First-principles data

Q: What does PBEsol+DMFT give for orthorhombic ZnNiGaO₄ [Imma]?
A: The largest paramagnetic-state d-shell local moment at long times is 0.985 μB and the largest unscreened (instantaneous) d-shell local moment is 1.415 μB.

Q: What does PBEsol+DMFT give for Vac(Te)⁰ (site 2 of 4) in monoclinic HfZr₂VTe₈ [P2/m] (24 atoms/cell)?
A: The largest paramagnetic-state d-shell local moment at long times is 2.147 μB and the largest unscreened (instantaneous) d-shell local moment is 2.625 μB.

Q: What does PBEsol+DMFT give for the (110) cubic TiMnRuSn surface [F4̄3m] (6.5 Å thick film)?
A: The largest paramagnetic-state d-shell local moment at long times is 3.339 μB and the largest unscreened (instantaneous) d-shell local moment is 3.513 μB.

Task: estimate the PBEsol+DMFT result for V(Pd)⁰ (next to 12 Pd) in cubic Pd₇Ni [Fm3̄m] (32 atoms/cell).
Answer: largest paramagnetic-state d-shell local moment at long times 0.896 μB and largest unscreened (instantaneous) d-shell local moment 1.044 μB

Task: estimate the PBEsol+DMFT result for Be substituting for Co in L10 CoPt [P4/mmm] (1 in 16).
Answer: largest paramagnetic-state d-shell local moment at long times 1.399 μB and largest unscreened (instantaneous) d-shell local moment 1.826 μB

Task: estimate the PBEsol+DMFT result for P substituting for S (site 2 of 3) in V2Pt2S3Se5 [Cm] (1 in 6).
Answer: largest paramagnetic-state d-shell local moment at long times 1.151 μB and largest unscreened (instantaneous) d-shell local moment 2.018 μB

Q: What does PBEsol+DMFT give for the (100) tetragonal MgCo₂B₂ surface [I4/mmm] (5.1 Å thick film)?
A: The largest paramagnetic-state d-shell local moment at long times is 0.214 μB, the largest unscreened (instantaneous) d-shell local moment is 1.412 μB and the effective mass enhancement is 1.400.

Q: What does PBEsol+DMFT give for Se substituting for O (site 4 of 4) in NaFeSO4F [P-1] (1 in 16)?
A: The largest paramagnetic-state d-shell local moment at long times is 3.892 μB and the largest unscreened (instantaneous) d-shell local moment is 3.906 μB.

Q: What does PBEsol+DMFT give for V(Zr)⁰ in cubic Zr₂Co₆B [Fm3̄m] (36 atoms/cell)?
A: The largest paramagnetic-state d-shell local moment at long times is 0.366 μB and the largest unscreened (instantaneous) d-shell local moment is 1.470 μB.

Task: estimate the PBEsol+DMFT result for Co(W) in 2H-tungsten(IV) selenide (1/8 substitution).
Answer: largest paramagnetic-state d-shell local moment at long times 0.563 μB and largest unscreened (instantaneous) d-shell local moment 1.563 μB

Task: estimate the PBEsol+DMFT result for a 2D sheet of tetragonal Ni₅GaSe₂ [I4/mmm] (1L).
Answer: largest paramagnetic-state d-shell local moment at long times 0.080 μB, largest unscreened (instantaneous) d-shell local moment 1.026 μB and effective mass enhancement 1.423

Task: estimate the PBEsol+DMFT result for a neutral Ca interstitial in CaPdO3 [P6322] (30-atom cell).
Answer: largest paramagnetic-state d-shell local moment at long times 0.521 μB and largest unscreened (instantaneous) d-shell local moment 1.151 μB

Q: What does PBEsol+DMFT give for tetragonal TiAu₂ [I4/mmm]?
A: The largest paramagnetic-state d-shell local moment at long times is 0.423 μB and the largest unscreened (instantaneous) d-shell local moment is 1.686 μB.

Q: What does PBEsol+DMFT give for Sn(Ge) in cubic Cr₂CoGe [F4̄3m] (1/8 substitution)?
A: The largest paramagnetic-state d-shell local moment at long times is 1.175 μB and the largest unscreened (instantaneous) d-shell local moment is 2.233 μB.

Q: What does PBEsol+DMFT give for S substituting for O in CaCu3O4 [Cmmm] (25% S)?
A: The largest paramagnetic-state d-shell local moment at long times is 0.418 μB and the largest unscreened (instantaneous) d-shell local moment is 0.860 μB.

Q: What does PBEsol+DMFT give for Co(Rh) in cubic NbRhNi₄ [F4̄3m] (1/4 substitution)?
A: The largest paramagnetic-state d-shell local moment at long times is 1.515 μB and the largest unscreened (instantaneous) d-shell local moment is 1.827 μB.

Task: estimate the PBEsol+DMFT result for tetragonal Co₉B₂Si₄ [I4̄2m].
Answer: largest paramagnetic-state d-shell local moment at long times 0.240 μB and largest unscreened (instantaneous) d-shell local moment 1.397 μB

Task: estimate the PBEsol+DMFT result for perovskite ScVO₃.
Answer: largest paramagnetic-state d-shell local moment at long times 1.908 μB and largest unscreened (instantaneous) d-shell local moment 2.135 μB

Task: estimate the PBEsol+DMFT result for Se substituting for P (site 2 of 2) in NaLiFe2P2 [P4mm] (1 in 8).
Answer: largest paramagnetic-state d-shell local moment at long times 0.260 μB and largest unscreened (instantaneous) d-shell local moment 1.734 μB

Q: What does PBEsol+DMFT give for a 2D sheet of orthorhombic AgCoCl₃ [Cmc2₁] (1L) (remark: not the ground state)?
A: The largest paramagnetic-state d-shell local moment at long times is 2.889 μB and the largest unscreened (instantaneous) d-shell local moment is 2.909 μB.

Q: What does PBEsol+DMFT give for rhombohedral CoNi₄ [R3̄m]?
A: The largest paramagnetic-state d-shell local moment at long times is 0.937 μB and the largest unscreened (instantaneous) d-shell local moment is 1.655 μB.

Task: estimate the PBEsol+DMFT result for orthorhombic LaCoRhPt₃ [Imma] (remark: not the ground state).
Answer: largest paramagnetic-state d-shell local moment at long times 1.218 μB, largest unscreened (instantaneous) d-shell local moment 1.776 μB and effective mass enhancement 2.186

Q: What does PBEsol+DMFT give for Pb(Fe) in L12 FePd₃ [Pm3̄m] (1/8 substitution)?
A: The largest paramagnetic-state d-shell local moment at long times is 3.024 μB and the largest unscreened (instantaneous) d-shell local moment is 3.134 μB.

Task: estimate the PBEsol+DMFT result for a (101̄0)-oriented film of CoSn (approximately 10 Å thick).
Answer: largest paramagnetic-state d-shell local moment at long times 0.329 μB, largest unscreened (instantaneous) d-shell local moment 1.406 μB and effective mass enhancement 1.579

Q: What does PBEsol+DMFT give for the (0001) hexagonal Ni₂Sn₃ surface [P6₃/mmc] (6.2 Å thick film)?
A: The largest paramagnetic-state d-shell local moment at long times is 0.045 μB, the largest unscreened (instantaneous) d-shell local moment is 0.955 μB and the effective mass enhancement is 1.148.

Task: estimate the PBEsol+DMFT result for tetragonal BaRh₂Zn₂ [I4/mmm].
Answer: largest paramagnetic-state d-shell local moment at long times 0.043 μB and largest unscreened (instantaneous) d-shell local moment 0.985 μB

Q: What does PBEsol+DMFT give for Co3Cu4Al7 [P4/mmm]?
A: The largest paramagnetic-state d-shell local moment at long times is 0.291 μB and the largest unscreened (instantaneous) d-shell local moment is 1.323 μB.

Q: What does PBEsol+DMFT give for Nᵢ⁰ in tetragonal MoCo₈ [I4/mmm] (27 atoms/cell)?
A: The largest paramagnetic-state d-shell local moment at long times is 0.651 μB and the largest unscreened (instantaneous) d-shell local moment is 1.791 μB.

Task: estimate the PBEsol+DMFT result for Pt(Ni) (next to 4 Ni and 8 Zn) in tetragonal FeNi₄Zn₃ [P4/mmm] (doped with 12.5% platinum).
Answer: largest paramagnetic-state d-shell local moment at long times 2.354 μB and largest unscreened (instantaneous) d-shell local moment 2.650 μB

Task: estimate the PBEsol+DMFT result for Hf(Zr) in orthorhombic ZrTiN [Pmmn] (doped with 12.5% hafnium).
Answer: largest paramagnetic-state d-shell local moment at long times 0.065 μB and largest unscreened (instantaneous) d-shell local moment 1.465 μB

Q: What does PBEsol+DMFT give for tetragonal ZrNb₂Al [P4/mmm]?
A: The largest paramagnetic-state d-shell local moment at long times is 0.139 μB and the largest unscreened (instantaneous) d-shell local moment is 1.737 μB.

Q: What does PBEsol+DMFT give for In substituting for Rh in La2IrRhP2O2 [P-4m2] (1 in 4)?
A: The largest paramagnetic-state d-shell local moment at long times is 0.128 μB and the largest unscreened (instantaneous) d-shell local moment is 1.199 μB.